crystal	symmetry	system	observed	functional	remark	result
Tl3NbSe4	I-43m	-	-	revTPSS	-	hole conductivity effective mass (directional harmonic mean) 0.667 m_0
4H-SiC	P63mc	+0.8% uniaxial strain along [1-100]	unstrained SiC (4H, P63mc): hole mass 1 m_e (density-of-states)	LDA	-	hole conductivity effective mass (directional harmonic mean) 0.794 m_0
LiBiI4	Imma	+1% biaxial strain in the (001) plane	-	PBE	doubtful	hole conductivity effective mass (directional harmonic mean) 1.751 m_0
TiSiO4	Cmmm	-	-	PW91	-	hole conductivity effective mass (directional harmonic mean) 1.903 m_0
PbSrTi2O6	P4mm	on the lattice of BaSrTi2O6	-	PBE	doubtful	hole conductivity effective mass (directional harmonic mean) 1.587 m_0
TaSbO5	Pm	-	-	PBEsol+U	-	hole conductivity effective mass (directional harmonic mean) 1.991 m_0
Cu4In3AlO8	C2/m	+1.5% biaxial strain in the (001) plane, other dimensions held	-	PBEsol	doubtful	hole conductivity effective mass (directional harmonic mean) 3.457 m_0
thortveitite-type In2Ge2O7	-	+3.6% biaxial strain in the (010) plane	-	PBE+D3	doubtful	hole conductivity effective mass (directional harmonic mean) 0.940 m_0
B5P3As2	R3m	+2% biaxial strain in the (0001) plane	-	r2SCAN	-	hole conductivity effective mass (directional harmonic mean) 0.255 m_0; E_strain 12.05 meV/atom; mean biaxial stress (tension positive) 7.727 GPa
Zn4Te3S	Cm	-	-	LDA	-	hole conductivity effective mass (directional harmonic mean) 0.228 m_0
orthorhombic MgSiN2	Pna21	-0.8% biaxial strain in the (001) plane	-	PBE	-	hole conductivity effective mass (directional harmonic mean) 1.458 m_0; E_strain 1.809 meV/atom; mean biaxial stress (tension positive) -3.248 GPa
Y2GeSiO7	Cm	-	-	PBE	doubtful	hole conductivity effective mass (directional harmonic mean) 3.008 m_0
4H-ZnS	-	+3% biaxial strain in the (0001) plane	unstrained ZnS (phase not stated): hole mass 0.58 m_e	r2SCAN	-	hole conductivity effective mass (directional harmonic mean) 0.440 m_0; E_strain 16.87 meV/atom; mean biaxial stress (tension positive) 4.459 GPa
Y3Sc2InN6	P3m1	-	-	PBE	-	hole conductivity effective mass (directional harmonic mean) 0.439 m_0
GeSi9	R3m	-	-	LDA	-	hole conductivity effective mass (directional harmonic mean) 0.206 m_0
SrNb2O6	P4/mmm	+2.25% biaxial strain in the (001) plane	-	PBEsol	doubtful	hole conductivity effective mass (directional harmonic mean) 1.492 m_0
HfSnSi2O8	I-4m2	-	-	PBEsol	-	hole conductivity effective mass (directional harmonic mean) 2.232 m_0
Si2GeO6	C2	+3.6% biaxial strain in the (001) plane, other dimensions held	-	PBEsol	doubtful	hole conductivity effective mass (directional harmonic mean) 3.330 m_0
BaSrHfSnO6	P42/mmc	-1.5% biaxial strain in the (001) plane	-	PBEsol	doubtful	hole conductivity effective mass (directional harmonic mean) 1.099 m_0
Ge2NPO	Cc	-	-	PBEsol	doubtful	hole conductivity effective mass (directional harmonic mean) 1.528 m_0
Na2Pd3Se4	Fddd	-	-	PBEsol	-	hole conductivity effective mass (directional harmonic mean) 0.917 m_0
PbCd5SeTe5	P3m1	-	-	LDA	-	hole conductivity effective mass (directional harmonic mean) 0.279 m_0
Hf2GeSiO8	I-4	-	-	PBE	doubtful	hole conductivity effective mass (directional harmonic mean) 1.496 m_0
GeC3O8	C2	+1% uniaxial strain along [100]	-	mBJ	-	hole conductivity effective mass (directional harmonic mean) 2.708 m_0